Calculated properties

formula	space group	system	functional	remark	result
MgLa3Y2	No. 123	+1.5% [110] uniaxial strain	MACE-MPA-0 (machine-learned potential)	-	energy relative to the unstrained cell 0.714 meV/atom; uniaxial stress, positive in tension 0.452 GPa
B4P3Sb	No. 38	+0.75% [001] uniaxial strain	r²SCAN	-	energy relative to the unstrained cell 0.612 meV/atom; uniaxial stress, positive in tension 2.092 GPa
niobium iron antimonide	No. 216	-3% equibiaxial strain in (001), other strain components zero	GGA-PBEsol	-	energy relative to the unstrained cell 47.94 meV/atom; mean in-plane stress, positive in tension -15.76 GPa
magnesium acetylide	No. 136	+1% equibiaxial strain in (001), other strain components zero	DFT-LDA	-	energy relative to the unstrained cell 1.692 meV/atom; mean in-plane stress, positive in tension 2.591 GPa
ordered In0.25Ga0.25Al0.5P	No. 8	-4.5% equibiaxial strain in (001), other strain components zero	GGA-PBEsol	-	energy relative to the unstrained cell 56.77 meV/atom; mean in-plane stress, positive in tension -10.29 GPa
ordered Cd0.4Zn0.6S0.4Te0.6	No. 160	+1.6% isotropic strain within the (0001) plane	GGA-PBEsol	-	energy relative to the unstrained cell 3.932 meV/atom; mean in-plane stress, positive in tension 1.457 GPa
magnesium telluride	No. 160	-0.5% isotropic strain within the (0001) plane	mBEEF	-	energy relative to the unstrained cell 0.390 meV/atom; mean in-plane stress, positive in tension -0.364 GPa
2H-Si0.5Ge0.5	-	+2.4% equibiaxial strain in (0001), other strain components zero	Tersoff (force field)	-	energy relative to the unstrained cell 15.84 meV/atom; mean in-plane stress, positive in tension 4.719 GPa
tin sesquioxide	No. 148	-1.2% isotropic strain within the (0001) plane	rVV10	-	energy relative to the unstrained cell 2.646 meV/atom; mean in-plane stress, positive in tension -2.059 GPa
KAlSbH	No. 160	+1% isotropic strain within the (0001) plane	PET-OMat-S (machine-learned potential)	-	energy relative to the unstrained cell 1.219 meV/atom; mean in-plane stress, positive in tension 0.716 GPa
Mg5ZnO6	No. 155	-1% isotropic strain within the (0001) plane	GGA-PBEsol	-	energy relative to the unstrained cell 1.988 meV/atom; mean in-plane stress, positive in tension -2.739 GPa
AlB3N4	No. 215	-1% [110] uniaxial strain	GFN1-xTB (tight binding)	-	energy relative to the unstrained cell 1.086 meV/atom; uniaxial stress, positive in tension -4.847 GPa
2H-SiC	P63mc	-4.5% uniaxial strain along [0001], other dimensions held	Vashishta (force field)	-	energy relative to the unstrained cell 24.09 meV/atom; uniaxial stress, positive in tension -15.85 GPa
BeZnSeTe	R3m	+3% uniaxial strain along [1-100]	MACE-MPA-0 (machine-learned potential)	-	energy relative to the unstrained cell 5.712 meV/atom; uniaxial stress, positive in tension 2.626 GPa
Ag3AsSe4	No. 215	-1.6% isotropic strain within the (111) plane	PET-OMAD-S (machine-learned potential)	-	energy relative to the unstrained cell 2.792 meV/atom; mean in-plane stress, positive in tension -1.068 GPa
anticotunnite lithium sulphide	-	-1% isotropic strain within the (100) plane	r²SCAN	-	energy relative to the unstrained cell 0.938 meV/atom; mean in-plane stress, positive in tension -1.074 GPa
Sc3S4	No. 139	-0.8% isotropic strain within the (100) plane	PET-MAD-S 1.6 (machine-learned potential)	-	energy relative to the unstrained cell 1.702 meV/atom; mean in-plane stress, positive in tension -1.742 GPa
BaSnF6	Fm-3m	+1.6% biaxial strain in the (001) plane, other dimensions held	PBEsol+D3	-	energy relative to the unstrained cell 4.403 meV/atom; mean in-plane stress, positive in tension 1.765 GPa
gold	No. 225	+3% [110] uniaxial strain	WC	doubtful	energy relative to the unstrained cell 4.849 meV/atom
Pb2Sn2SeTe3	R3m	+1% biaxial strain in the (0001) plane, other dimensions held	rev-vdW-DF2	-	energy relative to the unstrained cell 1.924 meV/atom; mean in-plane stress, positive in tension 0.963 GPa
Ca3SnF2	No. 63	+1.6% equibiaxial strain in (001), other strain components zero	r²SCAN	-	energy relative to the unstrained cell 3.466 meV/atom; mean in-plane stress, positive in tension 1.464 GPa
SrCu2O3	Pmmn	-1% uniaxial strain along [001]	MACE-MPA-0 (machine-learned potential)	-	energy relative to the unstrained cell 0.403 meV/atom; uniaxial stress, positive in tension -0.949 GPa
Zn4SSe3	Cm	-1.5% biaxial strain in the (001) plane, other dimensions held	GGA-PBEsol	-	energy relative to the unstrained cell 4.886 meV/atom; mean in-plane stress, positive in tension -2.502 GPa
zinc aluminate spinel	-	-0.75% [111] uniaxial strain	rigid-ion Morse (force field)	-	energy relative to the unstrained cell 0.529 meV/atom; uniaxial stress, positive in tension -2.409 GPa
Ga5P3Sb2	R3m	+2% biaxial strain in the (11-20) plane	r²SCAN	-	energy relative to the unstrained cell 8.306 meV/atom; mean in-plane stress, positive in tension 2.840 GPa
ordered Hg0.5Zn0.5S0.5Se0.5	No. 156	+3% isotropic strain within the (0001) plane	PET-MAD-S 1.6+D3(BJ) (machine-learned potential)	-	energy relative to the unstrained cell 11.92 meV/atom; mean in-plane stress, positive in tension 2.581 GPa
SrCu2Sn2	No. 12	+1% [001] uniaxial strain	PET-MAD-S 1.6 (machine-learned potential)	-	energy relative to the unstrained cell 0.668 meV/atom; uniaxial stress, positive in tension 0.947 GPa
barium aluminum niobate	No. 225	-1.2% [111] uniaxial strain	r²SCAN	-	energy relative to the unstrained cell 1.892 meV/atom; uniaxial stress, positive in tension -4.004 GPa
sodium metaborate	No. 36	-3% [010] uniaxial strain	PET-OMat-S+D3(BJ) (machine-learned potential)	doubtful: it relaxed to a cell whose proportions differ from the given one's by over 8%	energy relative to the unstrained cell 1.992 meV/atom; uniaxial stress, positive in tension -1.433 GPa
HZnOF	No. 62	[100], [010] shear strain component = +3%	optPBE-vdW	-	energy relative to the unstrained cell 0.798 meV/atom; shear stress 0.852 GPa
NaCl-type strontia	-	-0.8% [111] uniaxial strain	r2SCAN+D4	-	energy relative to the unstrained cell 0.472 meV/atom; uniaxial stress, positive in tension -1.099 GPa
LiHg2BSe4	No. 82	-1.5% isotropic strain within the (001) plane	r²SCAN	-	energy relative to the unstrained cell 2.275 meV/atom; mean in-plane stress, positive in tension -1.075 GPa